Simulation summary

At the r²SCAN+rVV10 level, hexagonal Y$_{6}$WTe$_{2}$ (space group P-62m, #189) shows an Im ε$_{inter}$ at ħω = 0.5 eV of 41, an Im ε$_{inter}$ at ħω = 0.75 eV of 45, an Im ε$_{inter}$ at ħω = 1 eV of 25, an Im ε$_{inter}$ at ħω = 1.25 eV of 23, an Im ε$_{inter}$ at ħω = 1.5 eV of 20 and an Im ε$_{inter}$ at ħω = 2 eV of 18.

At the r²SCAN level, monoclinic YPd$_{4}$Sn (space group C2/m, #12) shows an E$_{form}$ of -0.68 eV/atom.